Calculated properties

With DFT (LDA), we obtain for AlN (wurtzite), Mg content 25% and Ta content 12.5% of cation sites (stress-free, one quasi-random Al30Mg12Ta6N48 cell, uniform polarization reversal through the layered hexagonal structure) (remark: the same calculation in r2SCAN+rVV10 missed its lab check; real films switch at far lower fields) an intrinsic E_c from the steepest slope of the path (forward) of 9.8 MV/cm and an E_c,int from the path's maximum slope, backward direction of 8.7 MV/cm. Calculations on wurtzite GaN with 8.33% Gd on the cation sublattice ((0001) film at +1% biaxial strain, one quasi-random Ga44Gd4N48 cell, uniform polarization reversal through the layered hexagonal structure) with DFT (LDA) (remark: the same calculation in r2SCAN+rVV10 missed its lab check; real films switch at far lower fields) yield an intrinsic E_c from the steepest slope of the path (forward) of 38.5 MV/cm and an E_c,int from the path's maximum slope, backward direction of 38.5 MV/cm. With DFT-r2SCAN, we obtain for polar orthorhombic (Pca21) HfO2 with Sc on 12.5% of the cation sites and compensating vacancies on 3.12% of the O sites (stress-free, one quasi-random Hf28Sc4O62 cell, uniform polarization reversal with oxygen crossing the cation planes, through Pbcm) (remark: the same calculation in r2SCAN+rVV10 missed its lab check; real films switch at far lower fields) an intrinsic E_c from the steepest slope of the path (forward) of 17.5 MV/cm and an E_c,int from the path's maximum slope, backward direction of 17.7 MV/cm. Calculations on wurtzite Al0.67Sc0.33N with In on 4.17% of the cation sites (stress-free, one quasi-random Al30Sc16In2N48 cell, uniform polarization reversal through the layered hexagonal structure) with DFT-PBEsol (remark: the same calculation in r2SCAN+rVV10 missed its lab check; real films switch at far lower fields) yield an intrinsic E_c from the steepest slope of the path (forward) of 9.7 MV/cm and an E_c,int from the path's maximum slope, backward direction of 10.1 MV/cm. Calculations on polar orthorhombic (Pca21) HfO₂ with 6.25% Si on the cation sites, the dopants filling adjacent cation planes in turn, normal to the b axis (stress-free, Hf30Si2O64 cell, uniform polarization reversal through the tetragonal structure) with r2SCAN+rVV10 (remark: this method missed its lab check; the path passes a structure below both polar states; real films switch at far lower fields) yield an intrinsic E_c from the steepest slope of the path (forward) of 8.5 MV/cm and an E_c,int from the path's maximum slope, backward direction of 8.0 MV/cm. With DFT (LDA), we obtain for Pca2₁ ZrO₂ with 3.12% Ge on the cation sites (stress-free, one quasi-random Zr31GeO64 cell, uniform polarization reversal with the polar and spacer layers swapping roles) (remark: the same calculation in r2SCAN+rVV10 missed its lab check; real films switch at far lower fields) an intrinsic E_c from the steepest slope of the path (forward) of 8.9 MV/cm and an E_c,int from the path's maximum slope, backward direction of 9.0 MV/cm. With r2SCAN+rVV10, we obtain for Al/Ta co-substituted Pca2₁ Hf₀.₅Zr₀.₅O₂ (Al on 6.25% of cation sites, Ta on 6.25% of cation sites) (stress-free, one quasi-random Hf14Zr14Al2Ta2O64 cell, uniform polarization reversal through the tetragonal structure) (remark: this method missed its lab check; the tetragonal structure is distorted; real films switch at far lower fields) an intrinsic E_c from the steepest slope of the path (forward) of 10.9 MV/cm and an E_c,int from the path's maximum slope, backward direction of 11.6 MV/cm. With DFT-r2SCAN, we obtain for polar o-phase ZrO₂ with Ge replacing 12.5% of the cations plane by plane, in adjacent cation planes normal to its a axis (stress-free, Zr28Ge4O64 cell, uniform polarization reversal with oxygen crossing the cation planes, through Pbcm) (remark: the same calculation in r2SCAN+rVV10 missed its lab check; real films switch at far lower fields) an intrinsic E_c from the steepest slope of the path (forward) of 16.1 MV/cm and an E_c,int from the path's maximum slope, backward direction of 16.7 MV/cm. With r2SCAN+rVV10, we obtain for polar o-Hf₀.₅Zr₀.₅O₂ with 6.25% of the cations replaced by La and 1.56% of the O sites left vacant as compensation ((001) film at 0% biaxial strain, one quasi-random Hf15Zr15La2O63 cell, uniform polarization reversal through the tetragonal structure) (remark: this method missed its lab check; the tetragonal structure is distorted; real films switch at far lower fields) an intrinsic E_c from the steepest slope of the path (forward) of 10.5 MV/cm and an E_c,int from the path's maximum slope, backward direction of 6.4 MV/cm. With DFT (LDA), we obtain for Pca2₁ Hf₀.₅Zr₀.₅O₂ with 6.25% Ti on the cation sites ((111) film at +1% biaxial strain, one quasi-random Hf15Zr15Ti2O64 cell, uniform polarization reversal through the tetragonal structure) (remark: the same calculation in r2SCAN+rVV10 missed its lab check; real films switch at far lower fields) an intrinsic E_c from the steepest slope of the path (forward) of 11.1 MV/cm and an E_c,int from the path's maximum slope, backward direction of 15.3 MV/cm. With DFT (LDA), we obtain for HfO₂ (polar orthorhombic, Pca2_1) with Zr on 25% of cation sites, dopants filling adjacent cation planes in turn, the planes perpendicular to the orthorhombic c axis of the polar phase (stress-free, Hf24Zr8O64 cell, uniform polarization reversal with oxygen crossing the cation planes, through Pbcm) (remark: the same calculation in r2SCAN+rVV10 missed its lab check; real films switch at far lower fields) an intrinsic E_c from the steepest slope of the path (forward) of 17.2 MV/cm and an E_c,int from the path's maximum slope, backward direction of 17.2 MV/cm. With DFT-PBEsol, we obtain for polar orthorhombic (Pca21) HfO2 with Y on 3.12% of the cation sites, Gd on 3.12% of the cation sites and compensating vacancies on 1.56% of the O sites (stress-free, one quasi-random Hf30YGdO63 cell, uniform polarization reversal with the polar and spacer layers swapping roles) (remark: the same calculation in r2SCAN+rVV10 missed its lab check; another path to the same state is lower; real films switch at far lower fields) an intrinsic E_c from the steepest slope of the path (forward) of 16.2 MV/cm and an E_c,int from the path's maximum slope, backward direction of 13.8 MV/cm. With DFT-PBEsol, we obtain for wurtzite Al₀.₇₅Sc₀.₂₅N with 16.7% La on the cation sublattice ((0001) film at +2% biaxial strain, one quasi-random Al28Sc12La8N48 cell, uniform polarization reversal through the layered hexagonal structure) (remark: the same calculation in r2SCAN+rVV10 missed its lab check; real films switch at far lower fields) an intrinsic E_c from the steepest slope of the path (forward) of 17.5 MV/cm and an E_c,int from the path's maximum slope, backward direction of 18.6 MV/cm. Calculations on Al/Ta co-substituted Pca2₁ ZrO₂ (Al on 3.12% of cation sites, Ta on 3.12% of cation sites) (stress-free, one quasi-random Zr30AlTaO64 cell, uniform polarization reversal through the tetragonal structure) with DFT-PBEsol (remark: the same calculation in r2SCAN+rVV10 missed its lab check; real films switch at far lower fields) yield an intrinsic E_c from the steepest slope of the path (forward) of 8.2 MV/cm and an E_c,int from the path's maximum slope, backward direction of 9.5 MV/cm. Calculations on polar orthorhombic (Pca21) Hf0.5Zr0.5O2 with Ga on 6.25% of the cation sites and compensating vacancies on 1.56% of the O sites ((111) film at -1% biaxial strain, one quasi-random Hf15Zr15Ga2O63 cell, uniform polarization reversal through the tetragonal structure) with DFT (LDA) (remark: the same calculation in r2SCAN+rVV10 missed its lab check; the tetragonal structure is distorted; real films switch at far lower fields) yield an intrinsic E_c from the steepest slope of the path (forward) of 12.2 MV/cm and an E_c,int from the path's maximum slope, backward direction of 6.4 MV/cm. With r2SCAN+rVV10, we obtain for polar orthorhombic (Pca2_1) Hf₀.₅Zr₀.₅O₂, Y on 6.25% of cation sites, compensating O vacancies on 1.56% of O sites, uncompensated O vacancies on 3.12% of O sites (stress-free, one quasi-random Hf15Zr15Y2O61 cell, uniform polarization reversal through the tetragonal structure) (remark: this method missed its lab check; real films switch at far lower fields) an intrinsic E_c from the steepest slope of the path (forward) of 8.8 MV/cm and an E_c,int from the path's maximum slope, backward direction of 7.2 MV/cm. Calculations on polar orthorhombic (Pca21) HfO2 with Sr on 3.12% of the cation sites and compensating vacancies on 1.56% of the O sites ((001) film at +1% biaxial strain, one quasi-random Hf31SrO63 cell, uniform polarization reversal with oxygen crossing the cation planes, through Pbcm) with DFT-PBEsol (remark: the same calculation in r2SCAN+rVV10 missed its lab check; real films switch at far lower fields) yield an intrinsic E_c from the steepest slope of the path (forward) of 18.0 MV/cm and an E_c,int from the path's maximum slope, backward direction of 17.9 MV/cm. Calculations on polar o-Hf₀.₅Zr₀.₅O₂ with 6.25% of the cations replaced by Gd and 1.56% of the O sites left vacant as compensation ((111) film at 0% biaxial strain, one quasi-random Hf15Zr15Gd2O63 cell, uniform polarization reversal with the polar and spacer layers swapping roles) with DFT-r2SCAN (remark: the same calculation in r2SCAN+rVV10 missed its lab check; real films switch at far lower fields) yield an intrinsic E_c from the steepest slope of the path (forward) of 10.8 MV/cm and an E_c,int from the path's maximum slope, backward direction of 7.6 MV/cm. Calculations on polar o-Hf₀.₅Zr₀.₅O₂ with 3.12% of the cations replaced by Ca and 1.56% of the O sites left vacant as compensation ((001) film at +3% biaxial strain, one quasi-random Zr16Hf15CaO63 cell, uniform polarization reversal with the polar and spacer layers swapping roles) with r2SCAN+rVV10 (remark: this method missed its lab check; the path passes a structure below both polar states; real films switch at far lower fields) yield an intrinsic E_c from the steepest slope of the path (forward) of 35.4 MV/cm and an E_c,int from the path's maximum slope, backward direction of 24.0 MV/cm. Calculations on wurtzite AlN with 16.7% Ga on the cation sublattice (stress-free, one quasi-random Al40Ga8N48 cell, uniform polarization reversal through the layered hexagonal structure) with r2SCAN+rVV10 (remark: this method missed its lab check; real films switch at far lower fields) yield an intrinsic E_c from the steepest slope of the path (forward) of 36.4 MV/cm and an E_c,int from the path's maximum slope, backward direction of 36.4 MV/cm. With DFT (LDA), we obtain for Mo-doped polar orthorhombic (Pca2_1) Hf₀.₅Zr₀.₅O₂ with Mo on 12.5% of the cation sites and compensating vacancies on 6.25% of the cation sites (stress-free, one quasi-random Zr14Hf12Mo4O64 cell, uniform polarization reversal through the tetragonal structure) (remark: the same calculation in r2SCAN+rVV10 missed its lab check; the tetragonal structure is distorted; real films switch at far lower fields) an intrinsic E_c from the steepest slope of the path (forward) of 22.1 MV/cm and an E_c,int from the path's maximum slope, backward direction of 15.5 MV/cm. Calculations on polar o-Hf₀.₅Zr₀.₅O₂ with 3.12% of the cations replaced by Sr and 1.56% of the O sites left vacant as compensation (stress-free, one quasi-random Zr16Hf15SrO63 cell, uniform polarization reversal with the polar and spacer layers swapping roles) with DFT (LDA) (remark: the same calculation in r2SCAN+rVV10 missed its lab check; real films switch at far lower fields) yield an intrinsic E_c from the steepest slope of the path (forward) of 10.4 MV/cm and an E_c,int from the path's maximum slope, backward direction of 9.4 MV/cm. Calculations on polar orthorhombic (Pca21) HfO2 with Mg on 3.12% of the cation sites and compensating vacancies on 1.56% of the O sites ((111) film at 0% biaxial strain, one quasi-random Hf31MgO63 cell, uniform polarization reversal through the tetragonal structure) with DFT-PBEsol (remark: the same calculation in r2SCAN+rVV10 missed its lab check; the tetragonal structure is distorted; real films switch at far lower fields) yield an intrinsic E_c from the steepest slope of the path (forward) of 16.3 MV/cm and an E_c,int from the path's maximum slope, backward direction of 15.5 MV/cm. Calculations on polar o-ZrO₂ with 3.12% of the cations replaced by Ba and 1.56% of the O sites left vacant as compensation ((111) film at -1% biaxial strain, one quasi-random Zr31BaO63 cell, uniform polarization reversal with the polar and spacer layers swapping roles) with DFT-r2SCAN (remark: the same calculation in r2SCAN+rVV10 missed its lab check; real films switch at far lower fields) yield an intrinsic E_c from the steepest slope of the path (forward) of 8.7 MV/cm and an E_c,int from the path's maximum slope, backward direction of 5.1 MV/cm. Calculations on AlN (wurtzite), Mg content 16.7% and Ta content 8.33% of cation sites ((0001) film at -3% biaxial strain, one quasi-random Al36Mg8Ta4N48 cell, uniform polarization reversal through the layered hexagonal structure) with DFT (LDA) (remark: the same calculation in r2SCAN+rVV10 missed its lab check; real films switch at far lower fields) yield an intrinsic E_c from the steepest slope of the path (forward) of 43.1 MV/cm and an E_c,int from the path's maximum slope, backward direction of 41.6 MV/cm. With DFT (LDA), we obtain for polar orthorhombic HfO₂ (space group Pca2_1) with 3.12% of the cations replaced by Y and 1.56% of the anions replaced by F (stress-free, one quasi-random Hf31YO63F cell, uniform polarization reversal with the polar and spacer layers swapping roles) (remark: the same calculation in r2SCAN+rVV10 missed its lab check; another path to the same state is lower; real films switch at far lower fields) an intrinsic E_c from the steepest slope of the path (forward) of 22.2 MV/cm and an E_c,int from the path's maximum slope, backward direction of 20.1 MV/cm. With DFT-PBEsol, we obtain for Sc/Ta co-substituted Pca2₁ ZrO₂ (Sc on 12.5% of cation sites, Ta on 12.5% of cation sites) (stress-free, one quasi-random Zr24Sc4Ta4O64 cell, uniform polarization reversal with the polar and spacer layers swapping roles) (remark: the same calculation in r2SCAN+rVV10 missed its lab check; another path to the same state is lower; real films switch at far lower fields) an intrinsic E_c from the steepest slope of the path (forward) of 13.2 MV/cm and an E_c,int from the path's maximum slope, backward direction of 13.4 MV/cm. With r2SCAN+rVV10, we obtain for Mo-doped polar orthorhombic (Pca2_1) ZrO₂ with Mo on 12.5% of the cation sites and compensating vacancies on 6.25% of the cation sites (stress-free, one quasi-random Zr26Mo4O64 cell, uniform polarization reversal with oxygen crossing the cation planes, through Pbcm) (remark: this method missed its lab check; real films switch at far lower fields) an intrinsic E_c from the steepest slope of the path (forward) of 25.5 MV/cm and an E_c,int from the path's maximum slope, backward direction of 21.4 MV/cm. Calculations on GaN (wurtzite), Mg content 4.17% and Nb content 2.08% of cation sites (stress-free, one quasi-random Ga45Mg2NbN48 cell, uniform polarization reversal through the layered hexagonal structure) with DFT-r2SCAN (remark: the same calculation in r2SCAN+rVV10 missed its lab check; real films switch at far lower fields) yield an intrinsic E_c from the steepest slope of the path (forward) of 36.0 MV/cm and an E_c,int from the path's maximum slope, backward direction of 36.1 MV/cm. With DFT (LDA), we obtain for wurtzite AlN with 25% Sc on the cation sublattice ((0001) film at 0% biaxial strain, one quasi-random Al36Sc12N48 cell, uniform polarization reversal through the layered hexagonal structure) (remark: the same calculation in r2SCAN+rVV10 missed its lab check; real films switch at far lower fields) an intrinsic E_c from the steepest slope of the path (forward) of 24.0 MV/cm and an E_c,int from the path's maximum slope, backward direction of 23.5 MV/cm. Calculations on polar o-ZrO₂ with 6.25% of the cations replaced by Yb and 1.56% of the O sites left vacant as compensation (stress-free, one quasi-random Zr30Yb2O63 cell, uniform polarization reversal through the tetragonal structure) with r2SCAN+rVV10 (remark: this method missed its lab check; real films switch at far lower fields) yield an intrinsic E_c from the steepest slope of the path (forward) of 7.6 MV/cm and an E_c,int from the path's maximum slope, backward direction of 6.4 MV/cm. With DFT-r2SCAN, we obtain for Y/Nb co-substituted Pca2₁ HfO₂ (Y on 6.25% of cation sites, Nb on 6.25% of cation sites) (stress-free, one quasi-random Hf28Y2Nb2O64 cell, uniform polarization reversal with the polar and spacer layers swapping roles) (remark: the same calculation in r2SCAN+rVV10 missed its lab check; another path to the same state is lower; real films switch at far lower fields) an intrinsic E_c from the steepest slope of the path (forward) of 15.0 MV/cm and an E_c,int from the path's maximum slope, backward direction of 15.9 MV/cm.